Simulation summary

1. monoclinic ZrO$_2$ (P2$_1$/c, no. 14), point defect Cu$_\text{i}$, in the energetically most favorable arrangement on its migration route: hybrid DFT (HSE06) (remark: a rival form or path lies close; not checked against measurements) relaxation volume for q = +2, E$_F$ at the VBM 7.2 Å³, V$_{rel}$ (q = +2, E$_F$ = CBM) 6.0 Å³
2. fluorite CaF$_2$, point defect V$_\text{F}$, most favourable atomic arrangement for each defect charge: DD-r²SCAN (remark: not checked against measurements) relaxation volume for q = +1, E$_F$ at the VBM 0.7 Å³, V$_{rel}$ (q = +1, E$_F$ = CBM) 12.1 Å³, rate of change of the formation energy with equibiaxial tensile strain in (001), charge +1, Fermi level at the top of the valence band -6 meV/%, strain coefficient of the formation energy for uniaxial stress along [110], tension positive, charge state q = +1, E$_F$ = VBM -2 meV/%
3. 4H-SiC (P6$_3$mc, no. 186), point defect Ru$_\text{Si}$, most favourable atomic arrangement for each defect charge: DFT (r2SCAN) (remark: not checked against measurements) relaxation volume of the defect with charge 0 5.2 Å³, formation energy sensitivity to equibiaxial tensile strain in the (001) plane for the defect with charge 0, ∂E$_{form}$/∂ε -132 meV/%, strain coefficient of the formation energy for uniaxial stress along [100], tension positive, charge state q = 0 -53 meV/%
4. Al$_3$Zr (I4/mmm, no. 139), off-center F on the Al site, Wyckoff position 4e (Al), D0_23 phase: DFT (r2SCAN) relaxation volume V$_{rel}$ calculated with a supercell of 200 lattice sites 3.8 Å³, shortest defect–Al distance 1.85 angstrom, displacement of the F defect atom from its site center 1.23 angstrom, Q$_{Bader}$(F), defect atom -0.98 e